Simulation summary

crystal; symmetry; system; functional; remark; electron effective mass [m_e]; lab value
Li2TiTeO6; R3; -; DFT-r2SCAN; -; 0.97; -
vacancy-ordered double perovskite cesium chlorostannate; -; -; r²SCAN+D3(BJ); -; 0.57; -
Sr₃ZrTi₂O₉; No. 164; -; optB88-vdW; -; 0.62; -
Cd₃Zn₂S₃Se₂; No. 160; uniaxial strain ε = -3% along [11̄00]; mBJ; -; 0.22; -
CdZnSe2; P-4m2; +1% biaxial strain in the (001) plane; DFT (LDA); -; 0.05; -
CsKGe2Br6; Pm; -2% uniaxial strain along [100]; rev-vdW-DF2; -; 0.56; -
ScBi₂AlO₆; No. 146; -; DFT-PBE; -; 0.56; -
ScLa₂InO₆; No. 146; -; DFT-PBE; -; 0.62; -
Cd₄Pb₂S₃Se₃; No. 156; -; DFT-PBEsol; -; 0.28; -
Cu₂ScAlO₄; No. 12; lattice fixed to that of Cu₂InAlO₄; DFT-PBE; -; 0.63; -
Mg₃CdZn₄O₈; No. 6; uniaxial strain ε = -2% along [001]; PBE+D4; -; 0.20; -
cubic strontium tin oxide; -; -; DFT-PBEsol; -; 0.20; -
SnSeS; P1; +0.5% biaxial strain in the (001) plane; r²SCAN+D3(BJ); -; 0.32; -
Hf4SSe7; Cm; +1.2% biaxial strain in the (100) plane; LAK; doubtful; 0.56; -
TeMoO₆; No. 127; -; DFT-r2SCAN; doubtful; 0.21; -
beta-trisilicon tetranitride; -; uniaxial strain ε = -1.5% along [0001]; DFT-PBEsol; doubtful; 0.70; Si3N4 (amorphous): electron mass 0.5 m_e (film, approximate value)
boron nitride; No. 187; -; vdW-DF; -; 0.77; -
Ca2PbO4; Pbam; -; DFT-PBE; -; 0.38; -
CuSbF₄; No. 166; -; DFT-r2SCAN; -; 1.15; -
Pb₆Hg₂S₃Se₅; No. 6; -; DFT-r2SCAN; -; 0.20; -
SnSiO₄; No. 109; -; vdW-DF2; -; 0.30; -
Sc₂Ge₂Te₅; No. 164; -; DFT (LDA); -; 0.49; -
HgZn₃S₄; No. 156; (0001) plane strained biaxially by -0.75%; DFT-r2SCAN; -; 0.15; -
Ge₃Si₃N₈; No. 146; uniaxial strain ε = +1.5% along [0001]; BLYP; -; 0.36; -